Computed values

We ran DFT (r2SCAN) on Rb₂SnZn₂Te₄ (C2/m, monoclinic) (remark: doubtful) and found that its hole conductivity effective mass (directional harmonic mean) is 0.725 m_e. We ran DFT (LDA) on BaAgSbSe₃ (P2₁/m, monoclinic) and found that its hole conductivity effective mass (directional harmonic mean) is 0.854 m_e. We ran DFT (PBEsol) on AgAlSeS (I2₁2₁2₁, orthorhombic) (remark: doubtful) and found that its hole conductivity effective mass (directional harmonic mean) is 0.539 m_e. When ordered In₀.₂Ga₀.₄Al₀.₄Sb (Cm, monoclinic) is calculated with DFT (r2SCAN), the hole conductivity effective mass (directional harmonic mean) is 0.131 m_e. We ran DFT (r2SCAN) on ordered Cs₂As₀.₅P₂.₅ (Cm, monoclinic) and found that its hole conductivity effective mass (directional harmonic mean) is 0.811 m_e. We ran DFT (LDA) on ScPbIO₆ (P312, trigonal) and found that its hole conductivity effective mass (directional harmonic mean) is 0.646 m_e. We ran hybrid DFT (HSE06) on BeMg2Te2Se (Cm) and found that its hole conductivity effective mass (directional harmonic mean) is 0.474 m_e. We ran DFT (PBEsol) on ZnIn₂Se₄ (zinc indium selenide) (P4̄2m, tetragonal) and found that its hole conductivity effective mass (directional harmonic mean) is 0.253 m_e, its isotropic shear modulus μ (Hill approximation) is 20.36 GPa, its modulus of elasticity (Hill average) is 51.94 GPa, its elastic stiffness constant C11 is 54.71 GPa, its elastic stiffness constant C12 is 30.32 GPa and its elastic stiffness constant C13 is 30.75 GPa. We ran DFT (r2SCAN) on ordered Cd₀.₇₅Hg₀.₂₅S₀.₇₅Se₀.₂₅ (Cm, monoclinic) and found that its hole conductivity effective mass (directional harmonic mean) is 0.268 m_e. We ran MGGAC on Ca₂PdH₄ (I4/mmm, tetragonal) and found that its hole conductivity effective mass (directional harmonic mean) is 0.750 m_e. When Rb₂ZrCl₄Br₂ (I4/m, tetragonal) is calculated with DFT (r2SCAN) (remark: doubtful), the hole conductivity effective mass (directional harmonic mean) is 1.893 m_e. When Mg4Ti2SiGeN8 (Pm) is calculated with DFT (r2SCAN), the hole conductivity effective mass (directional harmonic mean) is 1.548 m_e and the enthalpy of mixing ΔH_mix from the Pmn21 end members Mg₂TiSiN₄ and Mg₂TiGeN₄ is 2.210 meV atom⁻¹. When ordered Sr₀.₂₅Ca₀.₇₅ZnO₂ (Pm, monoclinic) is calculated with DFT (PBEsol) (remark: doubtful), the hole conductivity effective mass (directional harmonic mean) is 1.314 m_e. We ran rVV10 on MoTlOCl₄ (C2, monoclinic) and found that its hole conductivity effective mass (directional harmonic mean) is 1.124 m_e, its isotropic shear modulus μ (Hill approximation) is 12.23 GPa, its modulus of elasticity (Hill average) is 30.82 GPa, its maximum site-projected spin moment is 0.457 μB and its Poisson's ratio (Hill) is 0.261. We ran DFT (r2SCAN) on ordered Ga₀.₂Al₀.₈Sb (I4̄m2, tetragonal) and found that its hole conductivity effective mass (directional harmonic mean) is 0.173 m_e. We ran hybrid DFT (HSE06) on CaMg₂Hg₃O₆ (C2/m, monoclinic) and found that its hole conductivity effective mass (directional harmonic mean) is 1.257 m_e, its isotropic shear modulus μ (Hill approximation) is 27.45 GPa, its modulus of elasticity (Hill average) is 74.76 GPa, its highest zone-center phonon frequency of the computed cell is 689.5 1/cm, its enthalpy of mixing ΔH_mix from the R3̄m end members MgHgO₂ and CaHgO₂ is 16.71 meV atom⁻¹ and its Poisson's ratio (Hill) is 0.362. We ran DFT (r2SCAN) on ZnHg3V4O14 (C2) (remark: doubtful) and found that its hole conductivity effective mass (directional harmonic mean) is 3.048 m_e. We ran DFT (r2SCAN) on Cs₂ReFBr₅ (I4mm, tetragonal) (remark: not the ground state; doubtful) and found that its hole conductivity effective mass (directional harmonic mean) is 2.971 m_e. We ran GAM on Ag₃Zn₆Ga₂BO₁₂ (I222, orthorhombic) and found that its hole conductivity effective mass (directional harmonic mean) is 2.184 m_e. When BaMgO₂ (P4/nmm, tetragonal) is calculated with HISS (remark: doubtful), the hole conductivity effective mass (directional harmonic mean) is 1.339 m_e. When Y₃BiO₄Se₂ (Amm2, orthorhombic) is calculated with r2SCAN+rVV10, the hole conductivity effective mass (directional harmonic mean) is 0.676 m_e and the enthalpy of mixing ΔH_mix from the I4/mmm end members Bi₂O₂Se and Y₂O₂Se is 3.018 meV atom⁻¹. When W₂VReS₈ (Imm2, orthorhombic) is calculated with r2SCAN+D3(BJ), the hole conductivity effective mass (directional harmonic mean) is 0.769 m_e. We ran DFT (r2SCAN) on BeHgZn3Te5 (Imm2) and found that its hole conductivity effective mass (directional harmonic mean) is 0.235 m_e. When ordered ThTlAuSe₀.₅S₂.₅ (Amm2, orthorhombic) is calculated with DFT (r2SCAN), the hole conductivity effective mass (directional harmonic mean) is 0.806 m_e and the median optical excitation energy is 4.855 eV. We ran LDA+U on Cu2CoIrS4 (Pm) and found that its hole conductivity effective mass (directional harmonic mean) is 1.155 m_e. We ran r2SCAN+D3(BJ) on a sheet of Hf3Zr2S2Se8 (Cm) (1 layer) and found that its hole conductivity effective mass (directional harmonic mean) is 0.207 m_e. When a sheet of PtS₂ (platinum disulfide) (R3̄m, rhombohedral) (2 ML) is calculated with rev-vdW-DF2, the hole conductivity effective mass (directional harmonic mean) is 0.866 m_e. When ordered RhPSe₀.₅S₀.₅ (P2₁, monoclinic) is calculated with AM05 (remark: doubtful), the hole conductivity effective mass (directional harmonic mean) is 0.380 m_e. When Cd₃MgZn₂Se₅Te (Cm, monoclinic) is calculated with DFT (r2SCAN), the hole conductivity effective mass (directional harmonic mean) is 0.308 m_e and the enthalpy of mixing ΔH_mix from the Cm end members Cd₃Zn₃Se₅Te and Cd₃Mg₃Se₅Te is -8.376 meV atom⁻¹. We ran r2SCAN+D3(BJ) on ordered Cd₀.₂₅Zn₀.₇₅O (I4̄2m, tetragonal) and found that its hole conductivity effective mass (directional harmonic mean) is 0.395 m_e. When YSc₂Al₂N₅ (C2/m, monoclinic) is calculated with DFT (LDA), the hole conductivity effective mass (directional harmonic mean) is 0.458 m_e. We ran AM05 on Ba₆Au₃AsP₂ (Immm, orthorhombic) (remark: doubtful) and found that its hole conductivity effective mass (directional harmonic mean) is 0.373 m_e.